First-principles data

Q: What does DFT (PBEsol) give for Pb₂BeMgP₄ [I4̄]?
A: The volume per atom is 23.2 Å3/atom.